Simulation summary

Ti(CH$_3$)Cl$_3$/SiH$_2$I$_2$ thermal ALD process for TiSi$_2$ on Si-terminated C49 TiSi$_2$(021) (a < c < b setting), doses: 10 Pa for 2 s then 100 Pa for 10 s, with 5 s purges by a mean-field microkinetic model on r2SCAN+rVV10//rev-vdW-DF2 (worse than guessing on published processes) (remark: this model missed its lab check; the model has no sink for the precursor's carbon, so any that stays limits growth; some by-products' volatility is assumed; no growth of TiSi2, with solid C favoured; that may be false, as this functional puts deposition too far uphill) -> net Si growth per cycle (400 °C) 0.00 atoms/nm², net Ti growth per cycle (400 °C) 0.00 atoms/nm²
thermal ALD of Ti5Si3 on Si/Ti-terminated Ti5Si3(0001) from Ti(N(CH3)2)2Cl2, then SiH4, then H2, doses: 10 Pa for 2 s then 100 Pa for 10 s then 100 Pa for 10 s, with 5 s purges by a mean-field microkinetic model on RPBE//rev-vdW-DF2 (worse than guessing on published processes) (remark: this model missed its lab check; growth from the precursor alone may be false; the model has no sink for the precursor's carbon, so any that stays limits growth; no growth of Ti5Si3; that may be false, as this functional puts deposition too far uphill; the precursor alone deposits more if its residues can form a compound) -> net Si growth per cycle (400 °C) 0.047 atoms/nm², net Ti growth per cycle (400 °C) 0.024 atoms/nm²
thermal ALD of ZrSi2 on Si-terminated ZrSi2(021) (axes c < a < b) from ZrCp2Cl2, then SiH3Cl, doses: 10 Pa for 2 s then 100 Pa for 10 s, with 5 s purges by a mean-field microkinetic model on RPBE//rev-vdW-DF2 (worse than guessing on published processes) (remark: this model missed its lab check; the model has no sink for the precursor's carbon, so any that stays limits growth; no growth of ZrSi2; that may be false, as this functional puts deposition too far uphill; not yet steady) -> net Si growth per cycle (400 °C) 0.00 atoms/nm², net Zr growth per cycle (400 °C) 0.00 atoms/nm²